DFT results

With HSE, we obtain for a pair made of the Ga vacancy and a Si-for-Ga substitution in GaN (charge 0, spin 1, about C1 symmetry, nucleus: Ga with 4 N at 1.93 to 1.95 Å, 3.89 Å from the atom with the most spin, mean of 2 alike) (remark: the ground state is unsure; the isotropic part lacks core polarization) a ⁶⁹Ga principal hyperfine coupling constant (smallest in magnitude) of -49.7 MHz, a ⁶⁹Ga principal hyperfine coupling constant (second largest in magnitude) of -50.7 MHz and a largest-magnitude principal value of the ⁶⁹Ga hyperfine tensor of -51.3 MHz.